PET-OMAD-S (machine-learned potential) predicts that TiTaAlC in P-6m2 has a volume per atom of 13.8 Å3/atom.
r2SCAN+rVV10 predicts that Ge5SnS5Te in P3m1 (remark: doubtful: it relaxed to a cell whose proportions differ from the given one's by over 8%) has a volume per atom of 24.2 Å3/atom.
PBEsol gives Ta2CN in Cmc21 a volume per atom of 10.9 Å3/atom.
LDA gives Ag2CdSnS4 in Pm a volume per atom of 23.2 Å3/atom.